## BeNiP2O7 (C2)
r²SCAN+U results
net magnetization: 0.00 Bohr magnetons per atom

## Rh₇In₃Sn₆ (No. 162)
DFT-r2SCAN results
net magnetization: 0.00 Bohr magnetons per atom

## RuAsP (No. 31)
DFT-r2SCAN results
net magnetization: 0.00 Bohr magnetons per atom

## BiZn₆IO₁₂ (No. 148)
r²SCAN+rVV10 results
net magnetization: 0.00 Bohr magnetons per atom

## PtGaSi (No. 216)
DFT-r2SCAN results
net magnetization: 0.00 Bohr magnetons per atom

## HgIn₂Te₂ (No. 11)
r²SCAN+rVV10 results
net magnetization: 0.00 Bohr magnetons per atom

## CuMg₈Ni₁₅O₂₄ (No. 8)
r²SCAN+U results
remark: the magnetic order is undecided
net magnetization: 0.02 Bohr magnetons per atom

## Ca₇Mn₁₆ZnAs₁₆ (No. 156)
DFT-r2SCAN results
net magnetization: 0.00 Bohr magnetons per atom

## TiNi₂Cu (No. 139)
DFT-r2SCAN results
net magnetization: 0.00 Bohr magnetons per atom

## Rb₄Ge₁₂Si₁₁ (No. 223)
r²SCAN+rVV10 results
net magnetization: 0.00 Bohr magnetons per atom

## Tl₂Rh₅O₁₀ (No. 11)
DFT-r2SCAN results
net magnetization: 0.00 Bohr magnetons per atom

## Ba3Ga3Ge2NbO14 (P321)
DFT-r2SCAN results
net magnetization: 0.00 Bohr magnetons per atom

## Y₆SnS₄ (No. 63)
DFT-r2SCAN results
net magnetization: 0.00 Bohr magnetons per atom

## CsTi₉B₁₂Sb₆ (No. 162)
DFT-r2SCAN results
net magnetization: 0.00 Bohr magnetons per atom

## Mg₂HfTiN₄ (No. 5)
r²SCAN+rVV10 results
net magnetization: 0.00 Bohr magnetons per atom

## ErWO₄Cl (No. 12)
DFT-r2SCAN results
remark: 4f moments left out
net magnetization: 0.00 Bohr magnetons per atom

## Nb₃Zn (No. 129)
DFT-r2SCAN results
net magnetization: 0.00 Bohr magnetons per atom

## Li₂Pd₂In (No. 164)
r²SCAN+rVV10 results
net magnetization: 0.00 Bohr magnetons per atom

## MgGe(SO4)3 (R3c)
DFT-r2SCAN results
net magnetization: 0.00 Bohr magnetons per atom

## Cr₃RuO₆ (No. 5)
DFT-r2SCAN results
net magnetization: 0.00 Bohr magnetons per atom

## Pd₁₁Ag₂₄Sb (No. 8)
DFT-r2SCAN results
net magnetization: 0.00 Bohr magnetons per atom

## CuI (No. 63)
optB86b-vdW results
net magnetization: 0.00 Bohr magnetons per atom

## Tm₁₆BiTe₂₆ (No. 12)
r²SCAN+rVV10 results
remark: 4f moments left out
net magnetization: 0.00 Bohr magnetons per atom

## LiV3O4 (Pm-3m)
DFT-r2SCAN results
net magnetization: 0.00 Bohr magnetons per atom

## Zn3(BO3)2 (Pnnm)
DFT-HSE06 results
net magnetization: 0.00 Bohr magnetons per atom

## phe-BeP₂N₄
r²SCAN+rVV10 results
net magnetization: 0.00 Bohr magnetons per atom

## Tb₄Zn₁₃ (No. 229)
DFT-r2SCAN results
remark: 4f moments left out
net magnetization: 0.00 Bohr magnetons per atom

## Zn₃RuI₈ (No. 186)
HSE06+D3 results
net magnetization: 0.00 Bohr magnetons per atom

## Na₃TlF₆ (No. 14)
r²SCAN+rVV10 results
net magnetization: 0.00 Bohr magnetons per atom

## Y₂Sn₃S₆ (No. 12)
HSE06+D3 results
net magnetization: 0.00 Bohr magnetons per atom

## KCu₂PS₄ (No. 154)
DFT-HSE06 results
net magnetization: 0.00 Bohr magnetons per atom

## Cu₁₁ZnGa₄ (No. 35)
DFT-r2SCAN results
net magnetization: 0.00 Bohr magnetons per atom